| formula | symmetry | case | functional | remark | result | observed |
|---|---|---|---|---|---|---|
| monoclinic Li4Ca2MgSi2N6 | C2/m | Pt_Li, 1 in 12 | hybrid DFT (HSE06) | - | computed maximum bandgap in the neighbourhood of the Fermi energy 2.215 eV; computed HOMO-LUMO energy gap ΔE_HL 1.624 eV; M_tot per cell 1 μB; max. atomic spin moment m_s 0.357 μB | - |
| trirutile Ta2VO6 | - | In_V, 1 in 4 | r2SCAN+rVV10 | not the ground state; doubtful: the moment doesn't fit the electron count, so bands are partly filled on this k-mesh | computed maximum bandgap in the neighbourhood of the Fermi energy 0.447 eV; computed HOMO-LUMO energy gap ΔE_HL 0.000 eV | - |
| InGa3As4 | P3m1 | Pb substituting for In, 1 in 4 | hybrid DFT (HSE06) | - | computed maximum bandgap in the neighbourhood of the Fermi energy 0.297 eV; computed HOMO-LUMO energy gap ΔE_HL 0.000 eV | In0.25Ga0.75As (alloy, F-43m): band gap = 1.18 eV (film, strained on GaAs, optical measurement) |
| chalcopyrite-type CuPN2 | - | - | PBEsol+D3(BJ) | - | computed maximum bandgap in the neighbourhood of the Fermi energy 1.784 eV; computed HOMO-LUMO energy gap ΔE_HL 1.784 eV | - |
| monoclinic strontium dialuminate | C2/c | - | HISS | - | computed maximum bandgap in the neighbourhood of the Fermi energy 6.516 eV; computed HOMO-LUMO energy gap ΔE_HL 6.516 eV | SrAl4O7 (C2/c): optical gap = 5.11 eV (powder, doped with 15% Dy3+, combustion synthesis, UV absorption) |
| tetragonal Si5GeSn4 | I-4m2 | P_Si (site 3 of 3), 1 in 15 | hybrid DFT (HSE06) | - | computed maximum bandgap in the neighbourhood of the Fermi energy 0.429 eV; computed HOMO-LUMO energy gap ΔE_HL 0.000 eV | - |
| orthorhombic strontium zirconium trioxide | Pnma | Mo_Zr, 12.5% Mo | hybrid DFT (HSE06) | - | computed maximum bandgap in the neighbourhood of the Fermi energy 2.183 eV; computed HOMO-LUMO energy gap ΔE_HL 1.709 eV; M_tot per cell 2 μB | - |
| MoWO6 | P4mm | neutral F interstitial, 32-atom cell | DFT (PBEsol) | doubtful: the moment doesn't fit the electron count, so bands are partly filled on this k-mesh | computed maximum bandgap in the neighbourhood of the Fermi energy 0.777 eV; computed HOMO-LUMO energy gap ΔE_HL 0.000 eV | - |
| In3P2As | Pm | - | r2SCAN+D3(BJ)-ATM+SOC | - | computed maximum bandgap in the neighbourhood of the Fermi energy 0.610 eV; computed HOMO-LUMO energy gap ΔE_HL 0.610 eV | - |
| Ga5AlP6 | P-4m2 | neutral P-on-Ga antisite (site 2 of 3), 48-atom cell | PBEsol+D3(BJ) | - | computed maximum bandgap in the neighbourhood of the Fermi energy 0.451 eV; computed HOMO-LUMO energy gap ΔE_HL 0.000 eV | - |
| monoclinic lutetium digermanate | C2/m | - | r2SCAN-L | - | computed maximum bandgap in the neighbourhood of the Fermi energy 4.090 eV; computed HOMO-LUMO energy gap ΔE_HL 4.090 eV | - |
| triclinic In4Sn3O12 | P1 | Mg_In (site 3 of 4), 1 in 8 | HISS | - | computed maximum bandgap in the neighbourhood of the Fermi energy 2.917 eV; computed HOMO-LUMO energy gap ΔE_HL 2.917 eV; M_tot per cell 1 μB; max. atomic spin moment m_s 0.816 μB | In4Sn3O12 (phase not stated): optical gap = 3.5 eV (film, 1e+21 carriers per cm³, 298 K, rough value, sputtered at room temperature, degenerate n-type, optical transmission) |